monoclinic HfO<sub>2</sub>, Rh substituting for Hf, charge -2, spin 1/2, about C1 symmetry, nucleus: O with 3 Hf at 2.08 to 2.14 Å, 2.54 Å from the atom with the most spin; HSE06 hybrid DFT; principal ¹⁷O hyperfine value (smallest in size): -32.8 MHz; principal ¹⁷O hyperfine value (middle in size): -32.8 MHz; principal ¹⁷O hyperfine value (largest in size): -47.1 MHz; core-polarization part of the isotropic ¹⁷O hyperfine coupling: 3.10 MHz
monoclinic ZrO<sub>2</sub> (P2<sub>1</sub>/c), Bi substituting for Zr, charge 0, spin 1/2, about C1 symmetry, nucleus: O with 3 Zr at 2.16 to 2.27 Å and 1 Bi at 2.28 Å, 2.28 Å from the atom with the most spin; HSE06 hybrid DFT (remark: this charge is never the stable one); principal ¹⁷O hyperfine value (smallest in size): -10.6 MHz; principal ¹⁷O hyperfine value (middle in size): -10.6 MHz; principal ¹⁷O hyperfine value (largest in size): -59.1 MHz; core-polarization part of the isotropic ¹⁷O hyperfine coupling: 13.5 MHz
hafnon (HfSiO<sub>4</sub>), P substituting for Si adjacent to Y substituting for Hf, charge +1, spin 1/2, about Cs symmetry, nucleus: O with 1 Si at 1.59 Å, 1 Hf at 2.12 Å and 1 Y at 2.35 Å, 2.52 Å from the atom with the most spin; HSE06 hybrid DFT; principal ¹⁷O hyperfine value (smallest in size): 3.69 MHz; principal ¹⁷O hyperfine value (middle in size): 4.20 MHz; principal ¹⁷O hyperfine value (largest in size): -11.5 MHz; core-polarization part of the isotropic ¹⁷O hyperfine coupling: 4.28 MHz
hexagonal La<sub>2</sub>O<sub>3</sub>, Fe substituting for La, charge +1, spin 3, about Cs symmetry, nucleus: O with 1 Fe at 1.92 Å and 3 La at 2.37 Å, 1.92 Å from the atom with the most spin; HSE06 hybrid DFT; principal ¹⁷O hyperfine value (smallest in size): -7.51 MHz; principal ¹⁷O hyperfine value (middle in size): -7.65 MHz; principal ¹⁷O hyperfine value (largest in size): -14.9 MHz; core-polarization part of the isotropic ¹⁷O hyperfine coupling: 4.42 MHz
wurtzite ZnO, Ag substituting for Zn adjacent to Na substituting for Zn, charge 0, spin 1, about Cs symmetry, nucleus: O with 3 Zn at 1.99 to 2.02 Å and 1 Ag at 2.10 Å, 2.1 Å from the atom with the most spin, mean of 2 alike; HSE06 hybrid DFT; principal ¹⁷O hyperfine value (smallest in size): 1.64 MHz; principal ¹⁷O hyperfine value (middle in size): 4.83 MHz; principal ¹⁷O hyperfine value (largest in size): -80.2 MHz; core-polarization part of the isotropic ¹⁷O hyperfine coupling: 25.4 MHz
α-quartz SiO<sub>2</sub> (P3<sub>2</sub>21), B substituting for Si adjacent to a Li interstitial defect, charge +1, spin 1/2, about C1 symmetry, nucleus: O with 2 Si at 1.60 to 1.63 Å, 2.51 Å from the atom with the most spin; HSE06 hybrid DFT; principal ¹⁷O hyperfine value (smallest in size): 8.48 MHz; principal ¹⁷O hyperfine value (middle in size): 8.59 MHz; principal ¹⁷O hyperfine value (largest in size): -30.4 MHz; core-polarization part of the isotropic ¹⁷O hyperfine coupling: 10.6 MHz
rutile TiO<sub>2</sub>, Pt substituting for Ti, charge +1, spin 1/2, about C1 symmetry, nucleus: O with 3 Ti at 1.93 to 1.99 Å, 2.76 Å from the atom with the most spin, mean of 2 alike; HSE06 hybrid DFT; principal ¹⁷O hyperfine value (smallest in size): 0.01 MHz; principal ¹⁷O hyperfine value (middle in size): -0.28 MHz; principal ¹⁷O hyperfine value (largest in size): -9.62 MHz; core-polarization part of the isotropic ¹⁷O hyperfine coupling: 2.57 MHz
rutile GeO2 (P42/mnm), Al on Ge's site next to Si on Ge's site, charge 0, spin 1/2, about Cs symmetry, nucleus: O with 2 Ge at 1.85 to 1.87 Å and 1 Al at 1.91 Å, 2.7 Å from the atom with the most spin, mean of 2 alike; HSE06 hybrid DFT; principal ¹⁷O hyperfine value (smallest in size): 0.20 MHz; principal ¹⁷O hyperfine value (middle in size): 0.29 MHz; principal ¹⁷O hyperfine value (largest in size): -14.0 MHz; core-polarization part of the isotropic ¹⁷O hyperfine coupling: 3.73 MHz
β-Ga<sub>2</sub>O<sub>3</sub>, Mg substituting for Ga adjacent to Sn substituting for Ga, charge +1, spin 1/2, on the Ga site with 6 O at a mean 2.00 Å and the Ga site with 6 O at a mean 2.00 Å, about C1 symmetry, nucleus: O with 2 Ga at 1.92 to 2.09 Å and 1 Mg at 2.12 Å, with the most spin; HSE06 hybrid DFT; principal ¹⁷O hyperfine value (smallest in size): 75.2 MHz; principal ¹⁷O hyperfine value (middle in size): 77.7 MHz; principal ¹⁷O hyperfine value (largest in size): -311 MHz; core-polarization part of the isotropic ¹⁷O hyperfine coupling: 110 MHz
alpha-Al<sub>2</sub>O<sub>3</sub>, Rh substituting for Al, charge -3, spin 1/2, about C1 symmetry, nucleus: O with 3 Al at 1.77 to 1.87 Å and 1 Rh at 2.06 Å, 2.06 Å from the atom with the most spin; HSE06 hybrid DFT (remark: this charge is never the stable one); principal ¹⁷O hyperfine value (smallest in size): 0.96 MHz; principal ¹⁷O hyperfine value (middle in size): 2.32 MHz; principal ¹⁷O hyperfine value (largest in size): -11.2 MHz; core-polarization part of the isotropic ¹⁷O hyperfine coupling: 1.95 MHz
B1 MgO, B substituting for Mg adjacent to Ti substituting for Mg, charge 0, spin 3/2, about C1 symmetry, nucleus: O with 1 B at 1.51 Å, 4 Mg at 2.03 to 2.43 Å and 1 Ti at 2.26 Å, 2.26 Å from the atom with the most spin; HSE06 hybrid DFT (remark: a state with opposed spins is lower; the ground state is unsure); principal ¹⁷O hyperfine value (smallest in size): -18.5 MHz; principal ¹⁷O hyperfine value (middle in size): -20.5 MHz; principal ¹⁷O hyperfine value (largest in size): -26.2 MHz; core-polarization part of the isotropic ¹⁷O hyperfine coupling: 1.45 MHz
cubic In<sub>2</sub>O<sub>3</sub>, Mg substituting for In adjacent to N substituting for O, charge +2, spin 1, on the In site with 6 O at a mean 2.19 Å, about C1 symmetry, nucleus: O with 1 N at 1.26 Å and 1 Mg at 2.16 Å, 1.26 Å from the atom with the most spin; HSE06 hybrid DFT; principal ¹⁷O hyperfine value (smallest in size): 25.9 MHz; principal ¹⁷O hyperfine value (middle in size): -49.9 MHz; principal ¹⁷O hyperfine value (largest in size): -52.4 MHz; core-polarization part of the isotropic ¹⁷O hyperfine coupling: 41.6 MHz
HfZrO<sub>4</sub> (Pc), W substituting for Hf, polar orthorhombic phase, Hf and Zr in alternate (001) planes, charge 0, spin 1, about C1 symmetry, nucleus: O with 1 W at 2.08 Å, 2 Zr at 2.14 to 2.26 Å and 1 Hf at 2.26 Å, 2.08 Å from the atom with the most spin; HSE06 hybrid DFT; principal ¹⁷O hyperfine value (smallest in size): 0.45 MHz; principal ¹⁷O hyperfine value (middle in size): -3.79 MHz; principal ¹⁷O hyperfine value (largest in size): 6.20 MHz; core-polarization part of the isotropic ¹⁷O hyperfine coupling: 1.47 MHz
zircon (ZrSiO<sub>4</sub>), F substituting for O adjacent to F substituting for O, charge +1, spin 1/2, about C2 symmetry, nucleus: O with 1 Si at 1.63 Å and 2 Zr at 2.16 to 2.24 Å, 2.24 Å from the atom with the most spin, mean of 2 alike; HSE06 hybrid DFT (remark: this charge is never the stable one); principal ¹⁷O hyperfine value (smallest in size): 0.10 MHz; principal ¹⁷O hyperfine value (middle in size): 2.07 MHz; principal ¹⁷O hyperfine value (largest in size): 2.22 MHz; core-polarization part of the isotropic ¹⁷O hyperfine coupling: -0.07 MHz